Relaxed structures from a DFT study of Ca on Zr's site next to Ta on Zr's site in ZrO2 (P21/c)

They can include metastable forms, forms that only their symmetry keeps from distorting, and reference structures, such as a clean host or a free molecule. Many lattices were held, and may come from another functional. Learned potentials proposed many of the starting structures, and made any amorphous part.

A supercell with the defect (1 Ca, 96 O, 1 Ta and 46 Zr atoms, net moment 1 μB), relaxed in HSE06:
144
Lattice="-4.2917 -10.4497 -5.2508 4.2917 -10.4497 5.2508 -11.1685 5.2249 5.2802" pbc="T T T"
Zr -3.381 -10.222 -3.742
O -4.97 -9.121 -2.728
O -4.523 -11.817 -2.464
O -4.495 -6.581 -2.503
O -7.763 -9.558 -1.864
O -2.61 -14.772 -1.832
O -2.62 -9.546 -1.843
O -2.605 -4.243 -1.839
Zr -6.053 -10.665 -1.514
Zr -6.085 -5.482 -1.528
Zr -3.814 -13.292 -1.075
Zr -8.972 -8.07 -1.093
Zr -3.815 -8.062 -1.095
O -2.194 -17.406 -0.806
O -7.249 -12.164 -0.807
O -2.123 -12.153 -0.782
O -7.258 -6.966 -0.787
O -12.403 -6.934 -0.767
O -2.12 -6.92 -0.779
O -5.376 -14.422 -0.105
O -0.237 -14.375 -0.127
O -10.531 -9.182 -0.114
O -5.385 -9.193 -0.114
O -0.224 -9.172 -0.12
O -10.518 -3.953 -0.098
O -5.421 -3.981 -0.11
O -0.252 -3.937 -0.123
O -0.139 -19.499 -0.018
O -4.933 -11.725 0.147
O -10.07 -6.499 0.144
O -4.926 -6.505 0.129
O -3.048 -13.962 0.806
O -8.195 -8.748 0.788
O -3.055 -8.738 0.792
O -13.277 -3.545 0.811
O -8.203 -3.5 0.818
O -3.064 -3.538 0.798
Zr -1.311 -18.079 1.1
Zr -6.5 -12.844 1.116
Zr -1.341 -12.835 1.091
Zr -11.646 -7.611 1.119
Zr -6.495 -7.619 1.115
Zr -1.342 -7.631 1.104
Zr -11.638 -2.383 1.138
Zr -6.511 -2.385 1.128
Zr -1.286 -2.44 1.157
Zr -4.244 -15.46 1.545
Zr 0.913 -15.433 1.514
Zr -9.399 -10.228 1.549
Zr -4.258 -10.231 1.537
Zr 0.919 -10.238 1.512
Zr -9.398 -5.004 1.547
Zr -4.231 -5.018 1.546
Zr 0.95 -5 1.516
Zr -4.243 0.213 1.522
O -2.539 -16.577 1.839
O -2.547 -11.344 1.838
O -7.681 -6.119 1.836
O -2.52 -0.894 1.751
O -7.691 -11.355 1.856
O -12.839 -6.134 1.872
O -2.495 -6.129 1.863
O -7.696 -0.891 1.851
O -0.68 -14.354 2.506
O -5.803 -14.322 2.52
O -10.971 -9.1 2.529
O -5.815 -9.103 2.516
O -0.718 -9.098 2.517
O -10.953 -3.878 2.538
O -5.792 -3.879 2.509
O -0.64 -3.925 2.521
O -5.805 1.34 2.489
O -0.23 -11.813 2.749
O -5.345 -17.021 2.77
O -5.36 -11.784 2.774
O -10.502 -11.739 2.79
O -0.156 -6.653 2.831
O -10.504 -6.56 2.769
O -5.348 -6.573 2.752
O -10.519 -1.335 2.793
O -5.356 -1.333 2.753
O -8.604 -14.771 3.442
O -3.487 -14.79 3.437
O -3.491 -9.557 3.43
O -8.619 -9.532 3.415
O 1.528 -9.403 3.405
O -8.623 -4.32 3.433
O -3.467 -4.343 3.435
O -8.636 0.918 3.429
Zr -1.783 -10.666 3.709
Zr -12.077 -5.446 3.746
Zr -6.914 -5.445 3.737
Zr -6.938 -0.213 3.738
Zr -6.915 -15.888 3.753
Zr -12.075 -10.658 3.754
Zr -6.919 -10.66 3.75
Zr -1.766 -5.465 3.757
Zr -12.077 -0.213 3.762
Zr -9.801 -13.274 4.176
Zr -4.677 -13.278 4.17
Zr 0.35 -13.349 4.156
Zr -9.818 -8.054 4.17
Zr -4.685 -8.055 4.169
Ta 0.479 -8.071 4.154
Zr -9.819 -2.838 4.182
Zr -4.67 -2.839 4.159
Zr -9.851 2.438 4.155
O -2.956 -12.174 4.469
O 2.071 -12.157 4.536
O -8.122 -12.126 4.51
O -8.111 -6.938 4.463
O -2.963 -6.944 4.479
O -8.123 -1.7 4.478
O -6.231 -9.176 5.149
O -1.025 -9.142 5.081
O -6.236 -3.952 5.124
O -10.99 -11.665 5.394
O -5.78 -11.715 5.404
O -0.639 -11.715 5.375
O -10.961 -6.483 5.387
O -5.783 -6.481 5.354
O -0.615 -6.52 5.385
O -10.947 -1.259 5.429
O -5.779 -1.269 5.388
O -10.906 3.883 5.489
O -9.052 -8.767 6.036
O 1.211 -8.697 5.989
O -3.894 -3.509 6.036
O -3.895 -8.739 6.053
O -9.042 -3.523 6.064
O -9.048 1.688 6.058
Zr -7.356 -7.579 6.387
Zr -2.208 -7.6 6.375
Zr -7.325 -2.384 6.372
Zr -5.119 -10.207 6.804
Zr -5.106 -5.009 6.796
O -8.576 -11.356 7.141
O -8.636 -6.185 7.061
O -3.354 -6.096 7.091
O -8.542 -0.905 7.124
O -6.554 -3.775 7.727
O -6.702 -9.121 7.783
O -6.104 -6.621 7.929
Ca -7.719 -5.32 8.992
